Simulation summary

cadmium mercury telluride (CdHgTe2) [R3m, rhombohedral], Al_Hg center, 1 of 7 replaced | r²SCAN (remark: doubtful: it includes the strain energy of another functional's geometry) | energy of substitution: -0.23 eV
Pd5CdSe [P4/mmm], Mg substituting for Cd, 1 in 4 | PET-OMat-S (machine-learned potential) | energy of substitution: -0.91 eV